Calculated properties

- clean TiN(100) slab, surface Ti atom (bonded to 5 N, and to C of the adsorbate; 0.1 Å above the adsorbate-free surface's top heavy atom) beside intact adsorbed W(CO)6, coverage 0.86 per nm²: RPBE ΔSCF on r2SCAN+rVV10 geometries (remark: its lab check passed, but had no case like this) ΔEB(Ti 2p3/2) relative to the substrate line -0.06 eV
- clean C54-TiSi₂(001) slab, surface Ti atom (bonded to 6 Si, and to N of the adsorbate; 0.1 Å below the adsorbate-free surface's top heavy atom) beside reacted NO (split into N (on Si and Ti) and O (on Si and Ti)), coverage 0.64 per nm²: PBEsol ΔSCF on r2SCAN+rVV10 geometries (remark: its lab check passed, but had no case like this; the thin slab distorts; the surface is metastable, as it has a lower form; other products may be lower) ΔEB(Ti 2p3/2) relative to the substrate line 0.52 eV